Computed values

Q: What does harmonic transition-state theory on rev-vdW-DF2 give for the elementary step MoO2Br2* → MoO2Br* + Br* on Al-covered Mo(321) with 5.4 preadsorbed Al atoms per nm² (1.11 nm² cell) (remark: this method missed its lab check on clean surfaces' barriers; it may split as it lands; may be too fast, as any rise to the separated fragments isn't counted)?
A: The log10 of the forward rate constant in s⁻¹ (200 °C) is 8.4, the log10 of the forward rate constant in s⁻¹ (300 °C) is 9.2 and the log10 of the forward rate constant in s⁻¹ (400 °C) is 9.7.

Task: estimate the harmonic transition-state theory on r2SCAN+rVV10//rev-vdW-DF2 result for the reaction CHCCHCHCCH2C* → CCH2CCHCHCC* + H* on Ir(100) (remark: the same calculation in rev-vdW-DF2 missed its lab check on barriers).
Answer: log10 of the forward rate constant in s⁻¹ (200 °C) 4.2, log10 of the forward rate constant in s⁻¹ (300 °C) 5.8, log10 of the forward rate constant in s⁻¹ (400 °C) 6.9 and log10 of the backward rate constant in s⁻¹ (300 °C, per site at unit coverages) 6.2

Task: estimate the harmonic transition-state theory on RPBE//rev-vdW-DF2 result for the reaction CH3OH* → CH3* + OH* on Ru(0001) precovered with 3.1 Me-amd per nm² (1.59 nm² cell, Me-amd: N,N'-dimethylacetamidinate) (remark: the barrier may be too low, as DFT didn't follow the whole path; the reactant is unbound in this method, so this means little).
Answer: log10 of the forward rate constant in s⁻¹ (200 °C) -10.2, log10 of the forward rate constant in s⁻¹ (300 °C) -6.3 and log10 of the forward rate constant in s⁻¹ (400 °C) -3.5

Task: estimate the harmonic transition-state theory on rev-vdW-DF2 result for the reaction cyclo[CH(SiI)CHCHCHCH]* → cyclo[CH(Si)CHCHCHCH]* + I* on Mo/Si-terminated tetragonal MoSi2(110) (remark: this method missed its lab check on barriers; no saddle, as the path falls straight to the products).
Answer: log10 of the forward rate constant in s⁻¹ (200 °C) 10.2, log10 of the forward rate constant in s⁻¹ (300 °C) 10.9, log10 of the forward rate constant in s⁻¹ (400 °C) 11.4 and log10 of the backward rate constant in s⁻¹ (300 °C, per site at unit coverages) 12.2

Q: What does harmonic transition-state theory on optB88-vdW//rev-vdW-DF2 give for the reaction AlCl3* → AlCl2* + Cl* on Al-terminated RuAl(100) precovered with 2.5 Me-amd per nm² (1.61 nm² cell, Me-amd: N,N'-dimethylacetamidinate) (remark: the same calculation in rev-vdW-DF2 missed its lab check on clean surfaces' barriers; the layer rearranges into a higher form than its reference, and a lower one may exist; the barrier may be too high, as the path starts above the reactants' lowest state; the saddle has no imaginary mode on a rigid slab; may be too fast, as any rise to the separated fragments isn't counted)?
A: The log10 of the forward rate constant in s⁻¹ (200 °C) is 7.2, the log10 of the forward rate constant in s⁻¹ (300 °C) is 8.1 and the log10 of the forward rate constant in s⁻¹ (400 °C) is 8.8.

Q: What does harmonic transition-state theory on RPBE//rev-vdW-DF2 give for H loss from adsorbed (CH3)2NNH2 to give CH3N(CH2)NH2* and H* on Rh(111) after preadsorption of 1.9 C5H5 per nm² (1.57 nm² cell) (remark: may be too fast, as any rise to the separated fragments isn't counted; the reactant is unbound in this method, so this means little)?
A: The log10 of the forward rate constant in s⁻¹ (200 °C) is 4.3, the log10 of the forward rate constant in s⁻¹ (300 °C) is 5.7 and the log10 of the forward rate constant in s⁻¹ (400 °C) is 6.8.

Q: What does harmonic transition-state theory on r2SCAN+rVV10//rev-vdW-DF2 give for the reaction Co(acac)3* → Co(acac)2* + acac* on Si-terminated CoSi2(111) precovered with 6.1 H per nm² (1.49 nm² cell, acac: acetylacetonate) (remark: the same calculation in rev-vdW-DF2 missed its lab check on clean surfaces' barriers; DFT didn't follow the whole path; may be too fast, as any rise to the separated fragments isn't counted)?
A: The log10 of the forward rate constant in s⁻¹ (200 °C) is 1.5, the log10 of the forward rate constant in s⁻¹ (300 °C) is 3.7, the log10 of the forward rate constant in s⁻¹ (400 °C) is 5.3 and the log10 of the reaction probability per collision from the gas (300 °C, if the layer doesn't block it) is -9.0.